First-principles data

With HSE06, we obtain for a Ge vacancy near the interface of GeO2 on Ge(001) (3.5 Å into the Ge from interface 1, at a site bonded to 4 Ge) (remark: one site in one model) a net spin magnetic moment in charge state -2 of 0.00 μ_B and a minimum germanium–germanium separation across the vacancy in the -2 charge state of 3.08 Å.
With HSE06, we obtain for a nearest-neighbor V_N–Sc_Al pair in 2H-AlN (charge +2, spin 1/2, about Cs symmetry, nucleus: Al with 4 N at 1.88 to 1.93 Å, 5.36 Å from the atom with the most spin, mean of 2 alike) (remark: rough, as it's sensitive to the k-mesh; the isotropic part lacks core polarization) a smallest-magnitude principal value of the ²⁷Al hyperfine tensor of 11.4 MHz, a ²⁷Al principal hyperfine constant A_ii (middle in magnitude) of 11.6 MHz and an aluminum-27 A-tensor principal value with the largest magnitude of 13.6 MHz.
Calculations on the reaction SiH3Cl(g) → SiH3* + Cl* (dissociative adsorption) at two neighbouring atoms of a step's edge (bare C and bare C) on H-covered 4H-SiC(0001) with bilayer steps, apart from the reacting sites (surface supercell of 2.62 nm²) with r²SCAN+rVV10 yield a Si–C distance for the bond formed in the reaction, in the product of 1.92 Å and a Cl–C distance for the bond formed in the reaction, in the product of 1.84 Å.
Calculations on rutile TiO2 with 1 Sr for Ti and 2 interstitial H in 16 formula units (lowest arrangement found, stress-free, space group P1, the ideal rutile cell's axes a ≤ b) with r²SCAN+rVV10 (remark: this method missed its lab check; the rutile cell can't hold a distortion that may lower it; undoped rutile TiO2 comes out much too soft) yield a frequency of the soft mode polarized along b of 176 cm-1 and a fraction of the b-axis ionic permittivity due to the soft mode of 0.11.
Calculations on CH₃CH₂OH* → CH₃CHOH* + H* on Mo(110) precovered with 10.7 CO/nm² (A = 1.12 nm²) with RPBE//rev-vdW-DF2 (remark: it binds differently on the clean surface) yield a ΔΔE_TS (covered − clean, each vs. gas phase) of 2.15 eV.
With RPBE ΔSCF on r²SCAN+rVV10 geometries, we obtain for a Cl atom (in Cl2Si; bonded to Si; one of 2 alike) of reacted SiH2Cl2 (split into Cl2Si (on Pt) and 2 × H (on Pt)) on pristine platinum (111) substrate (adsorbed at an areal density of 0.94/nm²) (remark: not checked against measurements; other products may be lower) a Cl 2p3/2 binding energy shift relative to Cl bonded to Si in gas-phase SiH₂Cl₂ (work function of the adsorbate-free surface added) of -2.09 eV.
With r²SCAN+rVV10, we obtain for an unsupported 6-cation-layer (100) slab cleaved from ferroelectric o-HfO₂ (Pca21) (polar c axis, coverage of 2 HF per 25 Å² on each face) (remark: not checked against measurements; the bare film is only metastable) an integral adsorption energy per HF, starting from the uncovered film (negative for exothermic uptake) of -2.233 eV.
With r2SCAN, we obtain for the F-N pair (F off-centre on a vacant Ru site and interstitial N) in Ru in P6₃/mmc (separated by 4.24 Å, 1 host atom adjacent to both, 5 Ru around F, 5 Ru around N, 96-site supercell) a change in relaxation volume upon pair formation of -2.3 Å³, a largest displacement among the host lattice atoms of 0.66 Å, a F Bader charge of -0.72 e, a minimum F-Ru distance of 2.38 Å, an off-centre shift of fluorine relative to its lattice site of 0.48 Å and a N Bader charge of -1.01 e.
Calculations on the etch step (*O)3SiF + HCl(g) → (*O)2SiClF + *OH (HCl breaking the Si-O back bond) on α-SiO₂ (cristobalite) (101) functionalized with 4.9 NH₂ groups per nm² (in-plane cell area of 1.63 nm²) with r²SCAN+rVV10 (remark: this method missed its lab check on barriers; a proton is already shared or passed in the adsorbed state; the surface is metastable, as it has a lower form) yield a ΔE‡ relative to the adsorbed reactants of 1.75 eV.
With PBEsol on HSE06 geometries, we obtain for Cr on Si's site in zinc-blende SiGe in F-43m (an ordered alloy, charge -1, spin 3/2, about C3v symmetry, nucleus: Ge with 3 Si at 2.37 to 2.40 Å and 1 Cr at 2.46 Å, 2.46 Å from the atom with the most spin, mean of 3 alike) (remark: may be spin-contaminated; the isotropic part lacks core polarization) an isotropic ⁷³Ge hyperfine constant of 18.1 MHz and a b(⁷³Ge) (hyperfine tensor with A∥ = a + 2b) of 1.50 MHz.
Calculations on the reaction Ru(CO)2* → Ru(CO)* + CO* on Ru/Si-terminated CsCl-type RuSi(110) precovered with 8.2 SiCl per nm² (A = 0.97 nm²) with harmonic transition-state theory on r²SCAN+rVV10//rev-vdW-DF2 (remark: the same calculation in rev-vdW-DF2 missed its lab check on clean surfaces' barriers; the layer rearranges into a higher form than its reference, and a lower one may exist; the layer rearranges into a lower form than its reference; the layer has a lower arrangement that the search missed; the barrier may be too high, as the path starts above the reactants' lowest state; the surface itself rearranges; the search may have missed a lower arrangement of the layer; the layer is metastable; no saddle was found on the path) yield a 300 °C reverse rate constant per site at unit coverages, log10(k/s⁻¹) of -19.7.
Calculations on Hf(NMe2)4 adsorbed on fluorinated monoclinic ZrO2(001), with 7.5 bridging F per nm² (molecular adsorption, coverage 0.93 nm⁻²) with HSE06-D3//r²SCAN+rVV10 (remark: not checked against measurements) yield an adsorption energy (negative if bound) of -3.39 eV.
With r2SCAN, we obtain for a Zn atom (neighbours O at 1.89, 2.04 and 2.06 Å; H at 1.66 Å; nearest metal Zn at 2.68 Å; 1.66 Å from the defect) at an O vacancy holding one H (charge +1; as H on metal; the missing O was bonded to 4 Zn; nearest metals Zn at 2.0 Å, Zn at 2.0 Å, Zn at 2.9 Å, Zn at 2.9 Å and Zn at 3.3 Å) in amorphous mixed oxide of indium, gallium and zinc in the atomic proportions 1:3:6 (remark: not checked against measurements; a learned potential made the glass; without the cell's charged background, about 0.2 eV higher per unit of positive charge; with the core hole its sign may differ) an initial-state Zn 1s binding energy relative to the average for zinc in the defect-free film of 0.96 eV and a ΔE_B(Zn 1s, initial state) with respect to the same site in the defect-free cell of 0.51 eV.
Calculations on an isolated Pd adatom on F-passivated Si(111) with one F per top-layer Si atom with PBEsol (remark: the same calculation in r2SCAN+rVV10 missed its lab check on metal adatoms; the adatom is metastable, as it's lower once it enters or rearranges the surface; it lies within the top layers, so is no ordinary adatom; an idealized termination) yield an energy of adsorption from the free atom (negative for stable adsorption) of -3.910 eV.
With r²SCAN on HSE06 geometries, we obtain for a nearest-neighbor Zn_In–Ti_In pair in c-In₂O₃ (charge +1, spin 1/2, on the In site with 6 O at a mean 2.19 Å and the In site with 6 O at a mean 2.19 Å, about C1 symmetry, nucleus: In with 6 O at 2.15 to 2.19 Å, 2.16 Å from the atom with the most spin) (remark: a lower, rearranged state exists) an indium-115 quadrupole coupling constant eQV_zz/h of -89.3 MHz and an atomic spin population (Voronoi partitioning) of -0.009 electrons.
Calculations on Y on Ta's site at the 1/2⟨111⟩ screw dislocation in Ta in Im3̄m (Burgers vector b = 1/2⟨111⟩, ξ = ⟨111⟩, linear defect density of 1 per 8.5 Å) with PBEsol yield an Y nearest-neighbour distance at the dislocation core of 2.88 Å, a Löwdin Q(Y), core site of -0.35 e, a core-centre distance of the minimum-energy site of 1.4 Å and an excess Voronoi volume of its most stable site in the clean dislocation core of 2.5 %.
With RPBE on r²SCAN geometries, we obtain for Si diffusion via vacancies in Ag in Fm3̄m (Ag-site substitutional–vacancy pair, vacancy also on the Ag site) (remark: not checked against measurements) a 3D migration barrier of 0.37 eV, a highest saddle-point energy for solute jumps, relative to the most stable solute–vacancy pair of 0.37 eV and a vacancy–solute binding energy, positive for attraction of 0.08 eV.
Calculations on the gas-phase protolysis GeH4 + PH3 → GeH3PH2 + H2 with PW6B95-D3(BJ)//ωB97X-D3(BJ) (remark: the same calculation in ωB97M-V missed its lab check on activation energies) yield an enthalpic barrier at 298 K from infinitely separated reactants along the singlet reaction path of 242.8 kJ mol⁻¹.
Calculations on substitutional N on an O site near the amorphous SiO₂/amorphous InGaZnO₄ interface (5.5 Å deep in the a-SiO₂ layer measured from interface 1, bonded to 2 Si) with r2SCAN (remark: one site in one model; not converged with the cell's size; the same calculation in HSE06 missed its lab check) yield a (+2/0) charge transition level above the VBM of amorphous InGaZnO₄ of 0.38 eV.
With r2SCAN, we obtain for an O atom (bonded to 1 In and 2 Ga; 1.92 Å from the defect) at an O vacancy with one H 2.5 Å away (charge +1; as H on metal; the missing O was bonded to 3 Ga; the metals nearest to the vacant site are Ga at 1.8 Å, Ga at 2.2 Å, Ga at 2.3 Å, Zn at 2.8 Å and Ga at 3.1 Å) in amorphous mixed oxide of indium, gallium and zinc in the atomic proportions 1:4:1 (remark: not checked against measurements; a learned potential made the glass; without the cell's charged background, about 0.2 eV higher per unit of positive charge; with the core hole its sign may differ) an initial-state O 1s binding energy relative to the average for oxygen in the defect-free film of -0.04 eV and a ΔE_B(O 1s, initial state) with respect to the same site in the defect-free cell of 0.15 eV.
Calculations on a shorted capacitor of polar (Pca21) Hf0.5Zr0.5O2 (001) on Ti-ended TiN(111) and under Ta-ended TaN(111) (8 cation planes thick, ordered alloy, rock-salt TiN and rock-salt TaN strained to fit the film, abrupt single-domain model, polarization counted from cubic fluorite, polarized away from the top interface, at the interface that the polarization points away from) with r²SCAN+rVV10 (remark: not checked against measurements; an electrode reconstructed; the film became distorted at an interface) yield a number of contacts from film O to electrode Ta, normalized by interface area of 22.7 per nm², a minimum distance between O in the film and Ta in the electrode of 2.11 Å, an average contact length d_avg from oxygen in the film to tantalum in the electrode of 2.18 Å, a number of contacts from film Hf to electrode Ta, normalized by interface area of 13.9 per nm², a minimum distance between Hf in the film and Ta in the electrode of 2.90 Å and an average contact length d_avg from hafnium in the film to tantalum in the electrode of 3.50 Å.
Calculations on N on O's site near the interface of amorphous HfO2 on amorphous InGaZn4O7 (0.2 Å into the amorphous InGaZn4O7 from interface 2, at a site bonded to 2 Hf + 1 Zn) with r2SCAN (remark: one site in one model; the same calculation in HSE06 missed its lab check) yield a spacing of the (q/q−1) and (q+1/q) charge transition levels, U_eff = ε(q/q−1) − ε(q+1/q), at q = +1 of 0.23 eV and a spacing of the (q/q−1) and (q+1/q) charge transition levels, U_eff = ε(q/q−1) − ε(q+1/q), at q = 0 of 0.35 eV.
Calculations on a nearest-neighbor V_O–N_O pair in A-La₂O₃ (charge 0, spin 1/2, on the O site with 6 La at a mean 2.73 Å and the O site with 4 La at a mean 2.39 Å, about Cs symmetry, nucleus: La with 6 O at 2.30 to 2.73 Å, with the most spin) with r²SCAN on HSE06 geometries (remark: the isotropic part lacks core polarization) yield an isotropic hyperfine constant a_iso of ¹³⁹La of 158 MHz and an axial component T of the ¹³⁹La A-tensor (A∥ = a_iso + 2T) of 24.1 MHz.
Calculations on gaseous GaCl3(NCMe) (name: (acetonitrile)trichlorogallium) with G0W0@ωB97X-D3(BJ)//ωB97X-D3(BJ) yield a binding energy of occupied level 1, counted from the highest, with levels of like energy grouped of 10.9 eV.
With HSE06 on r²SCAN geometries, we obtain for an O atom (bonded to 1 In and 3 Zn; 3.12 Å from the defect) at two interstitial H from a split H2 (charge 0; as one H on metal and a hydroxyl; the metals nearest to either H are Zn at 1.6 Å, Zn at 2.4 Å, Zn at 2.5 Å, In at 2.6 Å and In at 2.7 Å) in indium zinc oxide (amorphous, 1 In per 5 Zn) (remark: such values missed their lab check; a learned potential made the glass; includes a lasting rearrangement of the glass) a nuclear quadrupole coupling constant C_Q of ¹⁷O of 0.90 MHz.
With DD-r²SCAN, we obtain for the Bi_Ga defect in beta-Ga₂O₃ (Ga site with 6 O ligands, mean bond length 2.00 Å, net spin moment 0 μB when the charge is +2 and 1 μB when it is +1) a mass-weighted structural difference ΔQ = (Σ m_i ΔR_i²)^½ between charge states +2 and +1 of 2.12 amu^½ Å and a maximum displacement of any atom between the q = +2 and q = +1 geometries of 0.16 Å.
With ωB97M-V/SMD//B3LYP-D4, we obtain for the third intermediate in the aqueous cleavage of the Si-O bond of Si(OH)2F-OSiH3 (a cluster model of SiO2) by water (2 further explicit waters, in pure water, associative path; at this point: adduct) a Wiberg bond index of the Si–O bond to the leaving group of 0.38, a q_IAO(central Si) of 1.93 e and an IAO atomic charge on the departing O atom of -0.85 e.
Calculations on OH⁻-induced splitting of TaO(OH)₂-OTaO(OH)₂ (Ta₂O₅ model cluster) at its Ta–O bond under aqueous conditions (extra explicit H2O: 2, etchant: 1 mol/L, reaction type: hydrolysis) with ωB97M-V/SMD//B3LYP-D4 (remark: this method missed its lab check; in ωB97M-V/SMD it lies below a neighboring minimum, so is no barrier from that side; includes the metal's uptake of water; the metal may hold too few waters; forms with a further bridge, which can be much lower, were left out) yield a TS Gibbs energy relative to the separated reactants at 25 °C (Ta-O breaks, H transfers) of -76.8 kJ mol⁻¹.
Calculations on a Zn atom (bonded to 5 O; 2.47 Å from the defect) at interstitial H (charge -1; as a hydroxyl; nearest metals Ga at 2.2 Å, Zn at 2.4 Å, Zn at 2.5 Å, Ga at 2.5 Å and Zn at 2.6 Å) in amorphous mixed oxide of indium, gallium and zinc in the atomic proportions 1:2:1 with r2SCAN (remark: not checked against measurements; a learned potential made the glass; metals trap two of the electrons, and in HSE06 such forms are almost never as stable as charge +1; includes a lasting rearrangement of the glass; without the cell's charged background, about 0.2 eV higher per unit of positive charge; with the core hole its sign may differ) yield an initial-state Zn 1s binding energy relative to the average for zinc in the defect-free film of -0.36 eV and a ΔE_B(Zn 1s, initial state) with respect to the same site in the defect-free cell of -0.24 eV.
Calculations on the Nb_Al defect in alpha-Al₂O₃ (spin-polarized, total moment 0 μB at charge state +2 and 1 μB at charge state +1) with HISS (remark: such values missed their lab check) yield an E_em^vert (e⁻ capture, initial q = +2) of 4.15 eV, a vertical optical ionization energy, electron to the conduction band, initial charge state +1 of 6.76 eV, a vertical transition energy for radiative hole capture, initial charge state +1 of 2.68 eV and a vertical photoionisation energy for hole release from charge state +2 of 5.30 eV.
Calculations on the aqueous equilibrium [Ce(H2O)8]³⁺ + C5H8NO2⁻ ⇌ [Ce(C5H8NO2)(H2O)7]²⁺ + H2O (ligand, in any protonation state: L-prolinate) with r²SCAN-D4/SMD//B3LYP-D4 with no outer waters (remark: the same calculation in ωB97M-V/SMD missed its lab check; the method's mean absolute error on like measurements is 10.1 log units; Ce's f orbital was held fixed, which can move it by several kJ/mol) yield a log₁₀ K_bind (25 °C) of 8.1.
With HSE06 ΔSCF on r²SCAN geometries, we obtain for an O atom (neighbours Ga at 1.85 Å (which has 4 O), In at 2.24 Å (5 O), In at 2.34 Å (5 O), In at 2.54 Å (6 O); 2.3 Å from the defect) at an O vacancy holding one H (charge +1; as H on metal; the missing O was bonded to 2 In and 2 Ga; nearest metals Ga at 1.8 Å, In at 2.2 Å, Ga at 2.3 Å, In at 2.4 Å and Ga at 3.4 Å) in indium gallium oxide (amorphous, 2 In per 1 Ga) (remark: not checked against measurements; a learned potential made the glass; the structure isn't a minimum in HSE06; without the cell's charged background, about 0.2 eV higher per unit of positive charge) an O 1s XPS binding energy shift vs. the mean over O atoms in the defect-free film of 0.25 eV.